DFT results

With r2SCAN with HSE06 band edges, we obtain for tantalum in an interstitial position ($\mathrm{Ta_{i}}$) in GaAs (gallium monoarsenide) (chemical potentials referenced to the elemental phases) (remark: a lower state may be missing; not checked against measurements) a formation energy with Fermi level in mid gap of 3.89 eV and a most stable charge with Fermi level in mid gap of 2 e.
Calculations on beryllium at the aluminum position ($\mathrm{Be_{Al}}$) in Al$_7$GaN$_8$ (space group Cm) (ordered alloy, Wyckoff position 4b coordinated by 4 N atoms at 1.89 Å on average, using elemental reservoirs) with rev-vdW-DF2 with HSE06 band edges (remark: not checked against measurements) yield a formation energy with Fermi level in mid gap of 1.55 eV and a most stable charge with Fermi level in mid gap of -1 e.